According to HSE06, SrHgS2 (R-3m) has a formation enthalpy of -1.12 eV per atom.
At the PBE level, V5B4S4 (C2/m, #12) shows a formation enthalpy of -0.85 eV per atom.
According to r2SCAN, AcBr3 (P63/m) has a formation enthalpy of -2.40 eV per atom.
According to PBE, La2PtAuZn2 (Pmc21) has a formation enthalpy of -0.79 eV per atom.
At the r2SCAN+D3 level, LuPtI (R-3m, #166) shows a formation enthalpy of -1.20 eV per atom.
At the r2SCAN+rVV10 level, Tl2AlF5 (P4/mmm) shows a formation enthalpy of -2.93 eV per atom.
According to r2SCAN, LaTiAsH (P4/nmm, #129) has a formation enthalpy of -1.10 eV per atom.
According to PBEsol, LaRu2AsP (P4/nmm) has a formation enthalpy of -0.93 eV per atom.
At the r2SCANh level, La2Ta2N5F (Cm, #8) shows a formation enthalpy of -1.95 eV per atom.
At the r2SCAN+rVV10 level, TaNiGa (Cmcm, #63) shows a formation enthalpy of -0.40 eV per atom.
According to r2SCAN, CsCu2Cl3 (Cmcm, #63) has a formation enthalpy of -1.17 eV per atom.
As measured, Bi2O3 (P21/c) has a formation enthalpy of -137.1 kcal/mol (291 K). At the r2SCAN+rVV10 level, Bi2O3 (P42/mnm) shows a formation enthalpy of -1.25 eV per atom.